At the hybrid DFT (HSE06) level, a sheet of HgCdCl4 shows an electron affinity (EA) of 4.39 eV. According to DFT (PBE), hafnium oxide (HfO2) in #61 (+2.4% biaxial strain in the (001) plane, other dimensions held) has an average nearest-neighbour interatomic distance of 2.120 Å, a d_min(Hf–first shell) of 2.075 Å and a distance from hafnium to the furthest atom in its first coordination sphere of 2.288 Å. At the DFT (LDA) level, NaBa4Bi3O in #140 shows a mh* (harmonic average over directions) of 0.582 m₀. According to PET-MAD-S 1.6 (machine-learned potential), Ga5AlN4As2 in P3m1 has a frequency of the lowest Γ-point optical mode (negative values denote imaginary frequencies) of 46.80 cm⁻¹. At the DFT (PBEsol) level, CrMoC2 in R-3m (at 9 GPa) shows a DOS near EF (about ±0.2 eV) of 0.525 states/eV per atom, an average band velocity magnitude at EF of 3.718 10⁵ m/s, a spin polarisation of the electronic states near the Fermi level of 29.91 % and a maximum atom-resolved spin moment of 1.738 μ_B. At the RPBE level, Re2CoSi in #216 (on the lattice of Mn2CoSi) shows a net spin moment of 0.39 Bohr magnetons per atom. According to rSCAN, CdZnSi in P-6m2 (at 8 GPa) has a calculated bandgap energy of 0.00 eV. According to DFT (PBEsol), MoCr3O8 in #65 (remark: doubtful: it includes the strain energy of another functional's geometry) has an E_f of -2.00 eV per atom. At the GFN1-xTB (tight binding) level, Ga2AlP3 in #36 (+0.8% biaxial strain in the (100) plane) shows a V/N of 22.4 A^3/atom. According to HSE06@PBE, SnGeO4 in #65 (-0.75% biaxial strain in the (001) plane) has a calculated smallest direct gap of 2.849 eV. At the hybrid DFT (HSE06) level, In2GaAlN4 in #6 shows a calculated smallest direct gap of 1.972 eV. According to DFT (LDA), SnSi3 in #115 (-1.5% biaxial strain in the (001) plane) has a strain energy of 4.603 meV per atom and a half-trace of the in-plane stress tensor (compression negative) of -2.142 GPa. At the EAM (force field) level, ZrAg in #166 shows a G_VRH of 27.91 GPa, a Young's modulus (Voigt–Reuss–Hill average) of 77.13 GPa, a relative energy E_rel (reference: P4/nmm structure) of 2.38 meV per atom, a ν_VRH of 0.382, a longitudinal sound speed in the polycrystalline material of 4.242 km s⁻¹ and a S-wave velocity of the polycrystalline material of 1.856 km s⁻¹. At the PET-MAD-S 1.6 (machine-learned potential) level, Ca2NbSnO6 in #87 (at 7.5 GPa) shows a V/N of 12.0 A^3/atom. At the RPBE level, CsRbH2 in R-3m shows a V/N of 33.4 A^3/atom. According to AM05, Al3B2P2As3 in #160 has a calculated smallest direct gap of 0.768 eV.